First-principles data

Within r²SCAN, BaInSn in P3m1 is found to have a number of electrons in occupied 5s states per Sn atom of 1.4, a centroid of the occupied Sn 5s PDOS (EF = 0) of -7.47 eV, a number of electrons in occupied 5p states per Sn atom of 3.2 and a centroid of the occupied Sn 5p PDOS (EF = 0) of -2.27 eV.

Within r²SCAN, aurostibite (gold diantimonide) is found to have a number of electrons in occupied 5d states per Au atom of 9.5, a centroid of the occupied Au 5d PDOS (EF = 0) of -5.45 eV, a number of electrons in occupied 5s states per Sb atom of 1.8, a centroid of the occupied Sb 5s PDOS (EF = 0) of -9.37 eV, a number of electrons in occupied 5p states per Sb atom of 3.3 and a centroid of the occupied Sb 5p PDOS (EF = 0) of -3.34 eV.

Within r²SCAN, Ac(NO3)2Br in C2/c, monoclinic is found to have a number of electrons in occupied 6d states per Ac atom of 1.1, a band center ε_6d − E_VBM of occupied Ac states of -3.90 eV, a number of electrons in occupied 5f states per Ac atom of 0.4, a band center ε_5f − E_VBM of occupied Ac states of -3.23 eV, a number of electrons in occupied 2p states per N atom of 1.8 and a band center ε_2p − E_VBM of occupied N states of -8.31 eV.

the rubidium silver tantalum telluride RbAg2TaTe4 in Ama2, orthorhombic was studied in r2SCAN+rVV10, where its number of electrons in occupied 5s states per Te atom equals 1.8, its band center ε_5s − E_VBM of occupied Te states equals -11.01 eV, its number of electrons in occupied 5p states per Te atom equals 4.6 and its band center ε_5p − E_VBM of occupied Te states equals -2.38 eV.

Within r²SCAN, intermetallic InSn4Bi in C2/m, monoclinic is found to have a number of electrons in occupied 5s states per In atom of 1.4, a centroid of the occupied In 5s PDOS (EF = 0) of -4.59 eV, a number of electrons in occupied 5p states per In atom of 1.7, a centroid of the occupied In 5p PDOS (EF = 0) of -4.49 eV, a number of electrons in occupied 5s states per Sn atom of 1.7 and a centroid of the occupied Sn 5s PDOS (EF = 0) of -6.50 eV.

Within r²SCAN, Cu3Au4Ga2 in C2/m is found to have a number of electrons in occupied 3d states per Cu atom of 9.8, a centroid of the occupied Cu 3d PDOS (EF = 0) of -2.84 eV, a number of electrons in occupied 5d states per Au atom of 9.7, a centroid of the occupied Au 5d PDOS (EF = 0) of -5.24 eV, a number of electrons in occupied 4s states per Ga atom of 1.4 and a centroid of the occupied Ga 4s PDOS (EF = 0) of -7.07 eV.

Within r²SCAN, Hf3GeAs2 in Immm, orthorhombic is found to have a number of electrons in occupied 4s states per As atom of 1.5, a centroid of the occupied As 4s PDOS (EF = 0) of -12.34 eV, a number of electrons in occupied 4p states per As atom of 3.8 and a centroid of the occupied As 4p PDOS (EF = 0) of -4.34 eV.

Within r2SCAN+rVV10, PtGe2Te2S2 in C2/m, monoclinic is found to have a number of electrons in occupied 5d states per Pt atom of 8.8, a band center ε_5d − E_VBM of occupied Pt states of -4.51 eV, a number of electrons in occupied 4s states per Ge atom of 1.5, a band center ε_4s − E_VBM of occupied Ge states of -8.93 eV, a number of electrons in occupied 4p states per Ge atom of 2.3 and a number of electrons in occupied 5s states per Te atom of 1.8.

Within r2SCAN+rVV10, the rubidium neptunium plutonium selenide Rb2Np2PuSe6 in C2/m, monoclinic is found to have a number of electrons in occupied 4p states per Rb atom of 6.0, a centroid of the occupied Rb 4p PDOS (EF = 0) of -11.36 eV, a number of electrons in occupied 6d states per Np atom of 2.0, a number of electrons in occupied 5f states per Np atom of 4.1, a centroid of the occupied Np 5f PDOS (EF = 0) of -0.78 eV and a number of electrons in occupied 6d states per Pu atom of 2.2.

Within r²SCAN, the scandium cobalt silicide Sc2Co3Si in R-3m, rhombohedral is found to have a number of electrons in occupied 3d states per Sc atom of 2.0, a centroid of the occupied Sc 3d PDOS (EF = 0) of -2.19 eV, a number of electrons in occupied 3d states per Co atom of 7.9, a centroid of the occupied Co 3d PDOS (EF = 0) of -2.26 eV, a number of electrons in occupied 3p states per Si atom of 3.2 and a centroid of the occupied Si 3p PDOS (EF = 0) of -4.02 eV.

Within r²SCAN, intermetallic Ti3Fe2Ga3 in P-62m, hexagonal is found to have a number of electrons in occupied 3d states per Ti atom of 3.0, a centroid of the occupied Ti 3d PDOS (EF = 0) of -1.92 eV, a number of electrons in occupied 3d states per Fe atom of 6.8, a centroid of the occupied Fe 3d PDOS (EF = 0) of -2.26 eV, a number of electrons in occupied 4s states per Ga atom of 1.1 and a centroid of the occupied Ga 4s PDOS (EF = 0) of -6.92 eV.

Within r2SCAN+rVV10, Rb6AuBr2Cl3 in C2/m, monoclinic is found to have a number of electrons in occupied 3p states per Cl atom of 5.8 and a band center ε_3p − E_VBM of occupied Cl states of -1.90 eV.

Within r2SCAN+rVV10, C17H15NO4S in P-1, triclinic is found to have a number of electrons in occupied 2p states per C atom of 2.8, a band center ε_2p − E_VBM of occupied C states of -4.54 eV, a number of electrons in occupied 1s states per H atom of 0.7, a band center ε_1s − E_VBM of occupied H states of -5.13 eV, a number of electrons in occupied 2p states per O atom of 4.6 and a band center ε_2p − E_VBM of occupied O states of -3.97 eV.

Within r2SCAN+rVV10, C8H6Br2CuN2 in C2/m is found to have a number of electrons in occupied 1s states per H atom of 0.7, a band center ε_1s − E_VBM of occupied H states of -6.12 eV, a number of electrons in occupied 4p states per Br atom of 5.6 and a band center ε_4p − E_VBM of occupied Br states of -1.32 eV.

Within r²SCAN, VW2Mo2 in R-3m is found to have a number of electrons in occupied 3d states per V atom of 3.8, a centroid of the occupied V 3d PDOS (EF = 0) of -1.91 eV, a number of electrons in occupied 5d states per W atom of 4.9, a centroid of the occupied W 5d PDOS (EF = 0) of -2.86 eV, a number of electrons in occupied 4d states per Mo atom of 5.3 and a centroid of the occupied Mo 4d PDOS (EF = 0) of -2.71 eV.

the calcium palladium germanide Ca2PdGe2 in C2/m, monoclinic was studied in r²SCAN, where its number of electrons in occupied 4d states per Pd atom equals 9.4, its centroid of the occupied Pd 4d PDOS (EF = 0) equals -3.20 eV, its number of electrons in occupied 4s states per Ge atom equals 1.6, its centroid of the occupied Ge 4s PDOS (EF = 0) equals -8.32 eV, its number of electrons in occupied 4p states per Ge atom equals 3.5 and its centroid of the occupied Ge 4p PDOS (EF = 0) equals -2.23 eV.

Within r²SCAN, intermetallic Co8Ga in I4/mmm, tetragonal is found to have a number of electrons in occupied 3d states per Co atom of 7.8, a centroid of the occupied Co 3d PDOS (EF = 0) of -2.87 eV, a number of electrons in occupied 4s states per Ga atom of 1.3, a centroid of the occupied Ga 4s PDOS (EF = 0) of -7.87 eV, a number of electrons in occupied 4p states per Ga atom of 2.8 and a centroid of the occupied Ga 4p PDOS (EF = 0) of -4.42 eV.

the gadolinium osmium bromide Gd4OsBr4 in C2/c, monoclinic was studied in r2SCAN+rVV10, where its number of electrons in occupied 4p states per Br atom equals 5.3 and its band center ε_4p − E_VBM of occupied Br states equals -5.69 eV.

Within r²SCAN, intermetallic Ni5Cu6Zn in Cmmm, orthorhombic is found to have a number of electrons in occupied 3d states per Ni atom of 9.0, a centroid of the occupied Ni 3d PDOS (EF = 0) of -1.39 eV, a number of electrons in occupied 3d states per Cu atom of 9.8, a centroid of the occupied Cu 3d PDOS (EF = 0) of -2.90 eV, a number of electrons in occupied 3d states per Zn atom of 10 and a centroid of the occupied Zn 3d PDOS (EF = 0) of -7.57 eV.

Within r2SCAN+rVV10, the titanium sulfide TiS5 in Cmcm, orthorhombic is found to have a number of electrons in occupied 3d states per Ti atom of 2.8, a centroid of the occupied Ti 3d PDOS (EF = 0) of -3.31 eV, a number of electrons in occupied 3p states per S atom of 4.2 and a centroid of the occupied S 3p PDOS (EF = 0) of -4.08 eV.

Within r²SCAN, intermetallic HfWMn2 in P4/mmm, tetragonal is found to have a number of electrons in occupied 5d states per Hf atom of 3.2, a centroid of the occupied Hf 5d PDOS (EF = 0) of -2.53 eV, a number of electrons in occupied 5d states per W atom of 4.9, a centroid of the occupied W 5d PDOS (EF = 0) of -3.29 eV, a number of electrons in occupied 3d states per Mn atom of 6.0 and a centroid of the occupied Mn 3d PDOS (EF = 0) of -1.93 eV.

Within r²SCAN, intermetallic CaPtZnGa2 in Imm2, orthorhombic is found to have a number of electrons in occupied 4p states per Ga atom of 2.6 and a centroid of the occupied Ga 4p PDOS (EF = 0) of -3.15 eV.

Within r²SCAN, ordered Ba0.1Sr0.6Ca0.3 in P-1, triclinic is found to have a number of electrons in occupied 5p states per Ba atom of 6.0 and a centroid of the occupied Ba 5p PDOS (EF = 0) of -14.52 eV.

CsKSnF4 in I4mm was studied in r2SCAN+rVV10, where its number of electrons in occupied 5p states per Sn atom equals 1.0, its band center ε_5p − E_VBM of occupied Sn states equals -3.45 eV, its number of electrons in occupied 2p states per F atom equals 5.7 and its band center ε_2p − E_VBM of occupied F states equals -3.55 eV.